Within r2SCAN, LuCoZn (space group Imma) is found to have a formation enthalpy of -0.2 eV per atom. KAg2InCl6 (space group R-3) was studied in r2SCAN+D3(BJ) (remark: doubtful: it includes the strain energy of another functional's geometry), where its formation enthalpy equals -1.3 eV per atom. Within r2SCAN+D3(BJ), HfAuCl6 (space group P-1) is found to have a formation enthalpy of -1.4 eV per atom. Within HSE06, Ba2CuZnGe2 (space group P-6m2) (remark: doubtful: it includes the strain energy of another functional's geometry) is found to have a formation enthalpy of -0.5 eV per atom. Within LDA, AgCuZnGeTe4 (space group I-4) (remark: doubtful: it includes the strain energy of another functional's geometry) is found to have a formation enthalpy of 0.0 eV per atom. Mg2PdAg (space group P4/mmm) was studied in r2SCAN, where its formation enthalpy equals -0.5 eV per atom. Within LDA, TiPd6In (space group P4/mmm) (remark: doubtful: it includes the strain energy of another functional's geometry) is found to have a formation enthalpy of -0.6 eV per atom. LaNiBi2 (space group P4/nmm) was studied in SevenNet-l3i5 (machine-learned potential), where its formation enthalpy equals -0.6 eV per atom.